Mo<sub>3</sub>Se<sub>5</sub>Te<sub>3</sub>W [P3m1], neutral hydrogen interstitial, 36 atoms/cell | DFT (LDA) (remark: doubtful) | M<sub>tot</sub> per cell 0.184 μ_B | highest spin moment of any atom 0.040 μ_B
La<sub>2</sub>O<sub>7</sub>Zr<sub>2</sub> [Fd-3m], substitutional nitrogen on the oxygen site (next to 4 La), sublattice concentration 1/28 | revPBE | M<sub>tot</sub> per cell 1 μ_B | highest spin moment of any atom 0.678 μ_B
Sn2GeS2Se4, As substituting for Se (site 1 of 4) in a sheet, 12.5% As | DFT-PBE (remark: doubtful) | M<sub>tot</sub> per cell 0.006 μ_B | highest spin moment of any atom 0.001 μ_B
CdMgSe<sub>5</sub>Zn<sub>3</sub> [R3m], substitutional nitrogen on the selenium site (site 4 of 5), N doping level: 6.67% | DFT-PBE (remark: doubtful) | M<sub>tot</sub> per cell 0.500 μ_B | highest spin moment of any atom 0.034 μ_B
In4SbP3 [P-43m], neutral In vacancy, 32-atom cell | B3LYP (remark: doubtful) | M<sub>tot</sub> per cell 0.000 μ_B | highest spin moment of any atom 0.000 μ_B
MgO<sub>4</sub>SiZn [I2<sub>1</sub>2<sub>1</sub>2<sub>1</sub>], substitutional aluminum on the zinc site, sublattice concentration 1/4 | DFT-PBEsol (remark: doubtful) | M<sub>tot</sub> per cell 0.281 μ_B | highest spin moment of any atom 0.037 μ_B
Ge<sub>3</sub>Si<sub>8</sub>Sn [P3m1], neutral vacant germanium site (site 2 of 3), 36 atoms/cell | optB88-vdW (remark: doubtful) | M<sub>tot</sub> per cell 0.223 μ_B | highest spin moment of any atom 0.040 μ_B
GeHfN<sub>4</sub>Sn<sub>2</sub> [Cm], substitutional vanadium on the germanium site, sublattice concentration 1/4 | SCAN | M<sub>tot</sub> per cell 1 μ_B | highest spin moment of any atom 0.872 μ_B